First-principles data

a threefold-coordinated Ga atom with one dangling bond and three As neighbours, near the interface between HfO2 and GaAs(110) (1.0 Å into the GaAs from interface 2, the lower (110) face of GaAs against HfO2, total charge +1, reaction: Ga-H + H on an anion → bare Ga + H2) was studied in r²SCAN + harmonic transition-state theory (remark: one path at one site in one model; only H's modes are counted; no tunnelling; not checked against measurements), where its kH/kD for the reverse reaction at 125 °C equals 2.1 and its kH/kD for the reverse reaction at 400 °C equals 2.1. a regular Si-O bond near the interface of SiO2 on Si0.75Ge0.25(001) strained to Si (0.6 Å into the Si0.75Ge0.25 from interface 1, total charge 0, reaction: Si-O + H2 → Si-H + H-O) was studied in r²SCAN + harmonic transition-state theory (remark: one path at one site in one model; only H's modes are counted; no tunnelling; not checked against measurements), where its kH/kD for the reverse reaction at 125 °C equals 4.3 and its kH/kD for the reverse reaction at 400 °C equals 2.6. Within r²SCAN + harmonic transition-state theory, oxygen atom at a regular site near the amorphous HfO2/amorphous In2O3 interface (1.0 Å into the amorphous HfO2 from interface 1, total charge +1, reaction: O-H → H on another O, sought towards the channel's middle) (remark: one path at one site in one model; only H's modes are counted, with one too many at the saddle; no tunnelling; not checked against measurements) is found to have a kH/kD for the reverse reaction at 125 °C of 2.7 and a kH/kD for the reverse reaction at 400 °C of 1.7. Within r²SCAN + harmonic transition-state theory, a vacant oxygen site near the boundary between amorphous SiO2 and the (010) face of β-phase Ga2O3 (0.8 Å into the β-Ga2O3 from interface 1, total charge +1, reaction: H in the O vacancy → the vacancy + H on a nearby anion) (remark: one path at one site in one model; an end point may not be fully relaxed; the products have a lower arrangement; only H's modes are counted; no tunnelling; not checked against measurements) is found to have a kH/kD for the reverse reaction at 125 °C of 4.3 and a kH/kD for the reverse reaction at 400 °C of 2.5.